DFT results

At the GGA-PBEsol level, ScTaAlAs (Pm) shows an E_form of -0.49 eV atom⁻¹.
According to GGA-PBE, Mg2AuAgZnCd (P3m1) (2 + 2 superlattice) has an E_form of -0.23 eV atom⁻¹.
According to PET-OMat-S (machine-learned potential), VWFe4Al2 (P4/mmm) (1 + 1 superlattice) has an E_form of -0.34 eV atom⁻¹.
At the GGA-PBE level, PtRuNi2Si2Ge2 (No. 6) (SL with (m, n) = (1, 1)) shows an E_form of -0.43 eV atom⁻¹.
According to GGA-PBEsol, YFeCuNi3 (P-6m2) has an E_form of -0.22 eV atom⁻¹.
According to DFT-LDA, SnGe3Te2Se2 (Pm) (remark: doubtful: it includes the strain energy of another functional's geometry) has an E_form of -0.12 eV atom⁻¹.
Measurements on SrO2 (tetragonal, I4/mmm) find a formation enthalpy of -637 kJ/mol. At the GGA-PBEsol level, SrO2 (No. 63) shows an E_form of -1.98 eV atom⁻¹.
According to PBE+D3(BJ), Sb2SSeI2 (No. 31) has an E_form of -0.51 eV atom⁻¹.